Simulation summary

tetragonal Pd2 Si2 Sr1 in No. 139, Pd and Si on each other's sites, charge: 0 by r²SCAN -> close anti-site pair energy 0.88 eV
SmEr3S6 in P21/m, (001) surface, ending in S over Er, from the bulk band edges by r²SCAN (remark: 4f levels left out) -> electron affinity 3.84 eV
orthorhombic Ba1 Cu2 O3(001) surface in No. 65, a half layer of Ba termination above Cu2O3 by r²SCAN -> Δz of surface Ba (positive away from the slab center) -0.28 angstrom
silicon-I, B–Se complex (B_{Si}–Se_{Si}) by r²SCAN -> association energy (isolated defects minus complex) for B_{Si} (q = -1) + Se_{Si} (q = +2) -> (B_{Si}-Se_{Si}) (q = +1) 0.72 eV, association energy (isolated defects minus complex) for B_{Si} (q = -1) + Se_{Si} (q = +1) -> (B_{Si}-Se_{Si}) (q = 0) 0.40 eV